Crystal  System  Functional  Remark  Result
reaction Co(acac)3(g) + 3 Al(CH3)2Cl(g) → CoAl(s) + 1/2 AlCl3(g) + 3/2 AlCl(g) + 21/4 C2H4(g) + 6 CO(g) + 9/2 CH4(g)  acac: acetylacetonate  r²SCAN+rVV10//rev-vdW-DF2  this method missed its lab check, putting depositions too far uphill  electronic reaction energy 12.32 eV; reaction free energy with each gas at 1 bar (200 °C) 2.05 eV; reaction free energy with each gas at 1 bar (300 °C) 0.11 eV; reaction free energy with each gas at 1 bar (400 °C) -1.80 eV
S substituting for Si at the coincidence interface of B20 CoSi(001) with O-terminated α-quartz SiO2(0001)  one solute atom per 1.54 nm², matched at 8:7 surface cells, rotated by 0°, SiO2 strained by 2.9% and 1.8%  DFT-PBEsol  not checked against measurements; an idealized interface, with no sites tried inside the SiO2; the partner has distorted; the host has moments that may be an artifact; the interface was relaxed in a higher electronic state  segregation energy from a substitutional site in bulk CoSi (negative if bound) (most stable site) -1.58 eV
SiH₂I(ads) → SiH₂(ads) + I(ads) on Si-terminated CoSi₂(111)  -  harmonic transition-state theory on RPBE//rev-vdW-DF2  -  log10 of the forward rate constant in s⁻¹ (200 °C) 11.2; log10 of the forward rate constant in s⁻¹ (300 °C) 11.4; log10 of the forward rate constant in s⁻¹ (400 °C) 11.6; log10 of the backward rate constant in s⁻¹ (300 °C, per site at unit coverages) 8.7
reaction cyclo[CH(SiI)CHCHCHCH]* → cyclo[CH(Si)CHCHCHCH]* + I* on Si-terminated hexagonal MoSi2(10-11)  -  harmonic transition-state theory on optB88-vdW//rev-vdW-DF2  the same calculation in rev-vdW-DF2 missed its lab check on barriers  log10 of the forward rate constant in s⁻¹ (200 °C) 7.1; log10 of the forward rate constant in s⁻¹ (300 °C) 8.0; log10 of the forward rate constant in s⁻¹ (400 °C) 8.7
amorphous HfO₂ surface at a coverage of 6.7 OH per nm²  Hf atom (in C11H24HfN3; bonded to 3 N and 5 C, and to 2 O of the surface) of reacted HfCp(NMe2)3 (split into C9H17HfN2 (on O) and C2H7N (with H from the slab, with no bond to the surface)), coverage 0.84 per nm²  r²SCAN ΔSCF on r²SCAN+rVV10 geometries  not checked against measurements; one small patch, and a learned potential made the glass; other products may be lower; less sure for a transition metal in a compound  core-level Hf 4f7/2 binding-energy shift (relative to Hf bonded to 3 N and 5 C in gaseous HfCp(NMe2)3) -0.50 eV; initial-state part of the Hf 4f7/2 shift (relative to Hf bonded to 3 N and 5 C in gaseous HfCp(NMe2)3) 0.35 eV; final-state (screening) part of the Hf 4f7/2 shift (relative to Hf bonded to 3 N and 5 C in gaseous HfCp(NMe2)3) -0.85 eV
cubic diamond (carbon)  substitutional Cl impurity, charge -1, 2 unpaired electrons, no free-carrier scattering, 1e20 defects/cm³  PBEsol (partly with r²SCAN force constants) + T-matrix and Boltzmann transport  the same calculation in r2SCAN missed its lab check on dopants that give free carriers; leaves out scattering by the defect's spin or reorientation; from a small supercell, whose images affect the defect strongly; the force constants are rough  mean phonon-defect scattering rate (4 THz) 1.0 ns⁻¹; mean phonon-defect scattering rate (6 THz) 12 ns⁻¹; mean phonon-defect scattering rate (8 THz) 240 ns⁻¹; mean phonon-defect scattering rate (12 THz) 120 ns⁻¹; mean phonon-defect scattering rate (16 THz) 160 ns⁻¹; mean phonon-defect scattering rate (24 THz) 140 ns⁻¹
the aqueous reaction H2O + Si(OH)3(OSi(OH)2(NHSiH3)) → SiH3(NH2) + Si(OH)3(OSi(OH)3)  undissociated molecules at 1 mol/L in pure water, no explicit solvent  ωB97M-V/SMD//B3LYP-D4  checked against only a few measurements  Gibbs energy of reaction at 25 °C -32.7 kJ/mol; electronic energy of reaction -17.8 kJ/mol
a-In–Ga–Zn–O with cation ratio In:Ga:Zn = 1:2:1  Zn atom (bonded to 4 O at 1.94 to 2.06 Å), defect-free, quenched sample 2  LAK on r²SCAN geometries  such values missed their lab check; a learned potential made the glass  quadrupole coupling C_Q of ⁶⁷Zn -18.6 MHz